Zr2O3S [No. 4] was studied in HSE06 hybrid DFT, where its calculated bandgap equals 4.11 eV.

Within r2SCAN+rVV10, Ag3ZnO4 [R-3m] is found to have a magnetization M of 0.00 μB per atom.

CaPbMgWO6 [No. 4] was studied in r2SCAN+rVV10, where its K0 equals 150 GPa.

Within r2SCAN+U, Sr2FeTiO6 [No. 123] is found to have a V/N of 11.7 Å³/atom.

Ca8Cr7NbO32 [I222] was studied in r2SCAN+U (remark: the magnetic order is undecided), where its magnetization M equals 0.02 μB per atom.

CsPaSc2As2Te2 [No. 166] was studied in r2SCAN meta-GGA, where its shear modulus G equals 32 GPa and its Young modulus equals 79 GPa.

LiGdAg15Al7B8O32 [P1] was studied in r2SCAN meta-GGA, where its shear modulus G equals 43 GPa and its Young modulus equals 118 GPa.

Within r2SCAN+rVV10, Zr2C(10-17) [No. 166] is found to have a surface energy σ of 2.09 J m⁻².